Simulation summary

Zn8Ge4Si4SbP15 (space group #1)
functional: r2SCANh
ΔHf: -0.3 eV per atom

PbLa2Te4 (space group #122)
functional: r2SCAN+rVV10
ΔHf: -1.5 eV per atom

Al72AsO72N23 (space group #156)
functional: DFT (r2SCAN)
ΔHf: -2.7 eV per atom

PrHfPd6 (space group P4/mmm)
functional: DFT (r2SCAN)
ΔHf: -0.8 eV per atom